Calculated properties

PBEsol on HSE06 geometries predicts that antisite B on the N sublattice in c-BN (charge 0, spin 1, about Cs symmetry, nucleus: B with 3 N at 1.53 to 1.55 Å and 1 B at 1.73 Å, 1.73 Å from the atom with the most spin, mean of 2 alike) (remark: the ground state is unsure) has a ¹¹B Fermi contact term A_iso of 39.8 MHz, a ¹¹B anisotropic hyperfine constant b (A∥ = a + 2b) of 12.2 MHz, a boron-11 quadrupole coupling constant (QCC) of 0.17 MHz and a local spin population from Voronoi analysis of 0.241 electrons.